Simulation summary

- MoCl4 adsorbed on Mo(321) precovered with 12.6 NH per nm², 1.11 nm² cell: rev-vdW-DF2 (remark: this method missed its lab check on clean surfaces; it may split as it lands; an adsorbed state may be short-lived) ΔΔE_ads vs. clean surface (positive = weaker binding) 1.27 eV
- N2O adsorbed on Ru(0001) precovered with 2.9 tmm per nm², 1.02 nm² cell, tmm: trimethylenemethane: optB88-vdW//rev-vdW-DF2 (remark: the same calculation in rev-vdW-DF2 missed its lab check on clean surfaces; an adsorbed state may be short-lived) ΔΔE_ads vs. clean surface (positive = weaker binding) 0.17 eV